Computed values

cubic Cu₃Pt (space group No. 221), gallium at the platinum position (Ga_Pt), 1/8 substitution by GGA-PBEsol => substitution energy -0.30 eV
Sc3NiAu2 (space group P4/mmm), Cu substituting for Ni, 1 in 4 by PET-OMat-S (machine-learned potential) => substitution energy 0.44 eV
monoclinic ordered Sn₀.₂₅Ge₀.₇₅O₂ (space group No. 5), gallium at the germanium position (Ga_Ge) (site 2 of 2), 1/6 substitution by HSE (remark: doubtful: it includes the strain energy of another functional's geometry) => substitution energy 2.81 eV
shandite (Pb₂Ni₃S₂), zinc at the nickel position (Zn_Ni), 1/12 substitution by r²SCAN (remark: doubtful) => substitution energy 0.55 eV